GGA-PBEsol run on NiCu in P-6m2 (remark: doubtful) finished: magnetization M = 0.06 μ_B/atom
r²SCAN run on SrCa2V2O7 in Cmcm finished: magnetization M = 0.00 μ_B/atom
WC run on FeNi3Si2 in P-3m1, under 3 GPa pressure finished: magnetization M = 0.14 μ_B/atom
GGA-PBEsol run on gamma-Fe (remark: not the ground state) finished: magnetization M = 0.43 μ_B/atom [observed: Fe (fcc, Fm-3m): saturation moment per atom = 2.5 μB (film, metastable fcc, epitaxial, high-spin, lattice constant 3.65 A)]
revTPSS run on MnFePtNi in P4mm finished: magnetization M = 1.88 μ_B/atom
PBE+U run on NaMgCoF6 in C2 finished: magnetization M = 0.15 μ_B/atom
GGA-PBEsol run on Mg2CdCo3O6 in R3 (remark: not the ground state) finished: magnetization M = 0.75 μ_B/atom
r²SCAN run on FePtPd in P3m1, using the FePtNi cell parameters finished: magnetization M = 1.25 μ_B/atom